DFT results

Q: What does AM05 give for the Al_Au[0] defect (12-fold site) in Au4Ag3Al [P4/mmm] (supercell size: 32 atoms)?
A: The density of states within about 0.4 eV of the Fermi level is 0.275 states/eV per atom.